Simulation summary

Within r2SCAN meta-GGA, Ca2Ir6Pt3B6 (#191) is found to have a magnetic moment of 0.00 μB/atom. NOCl (Cm) was studied in HSE06+D3, where its magnetic moment equals 0.00 μB/atom. NiAuSnBi (#11) was studied in r2SCAN meta-GGA, where its magnetic moment equals 0.00 μB/atom. SbB3O6 (#9) was studied in DFT (PBE), where its magnetic moment equals 0.00 μB/atom. Within r2SCAN meta-GGA, U5N4F (#2) is found to have a magnetic moment of 0.00 μB/atom. Within DFT (PBE), RbAuS (#63) is found to have a magnetic moment of 0.00 μB/atom. RbIn5S8 (#12) was studied in r2SCANh, where its magnetic moment equals 0.00 μB/atom. Within DFT (PBE), V5N2H4 (#139) is found to have a magnetic moment of 0.00 μB/atom. L21-Ni2TiAl was studied in DFT (PBE), where its magnetic moment equals 0.00 μB/atom. Within r2SCAN meta-GGA, Y12Pd2In3 (#139) is found to have a magnetic moment of 0.09 μB/atom. Within r2SCAN meta-GGA, K2Ti5O8N2 (C2/m) is found to have a magnetic moment of 0.00 μB/atom. CdAlPS (#24) was studied in r2SCANh, where its magnetic moment equals 0.00 μB/atom. Within HSE06 hybrid DFT, Li2AuF5 (#140) is found to have a magnetic moment of 0.00 μB/atom. Within r2SCAN+U, Co6Fe3Ge3O16 (#160) (remark: the magnetic order is undecided) is found to have a magnetic moment of 0.79 μB/atom. Within r2SCAN meta-GGA, BeGaAsTe (#113) is found to have a magnetic moment of 0.00 μB/atom. Within HSE06 hybrid DFT, LiY2AsSe2 (P-3m1) is found to have a magnetic moment of 0.00 μB/atom. LiSr2RuO6 (#87) was studied in DFT (PBE), where its magnetic moment equals 0.08 μB/atom. Within r2SCAN meta-GGA, NdZn4SbAs3 (#160) (remark: 4f moments left out) is found to have a magnetic moment of 0.00 μB/atom. Within r2SCAN+rVV10, Cs2TlIO6 (#225) is found to have a magnetic moment of 0.00 μB/atom. Within r2SCAN+rVV10, vacancy-ordered double perovskite Cs2ZrCl6 is found to have a magnetic moment of 0.00 μB/atom. In3PH2Te3 (#1) was studied in r2SCAN meta-GGA, where its magnetic moment equals 0.00 μB/atom. Within DFT (PBE), A15 W3Si (Pm-3n) is found to have a magnetic moment of 0.00 μB/atom. GaNbO4 (I41md) was studied in r2SCAN meta-GGA, where its magnetic moment equals 0.00 μB/atom. Within r2SCAN meta-GGA, KCrTe2 (#160) is found to have a magnetic moment of 0.75 μB/atom.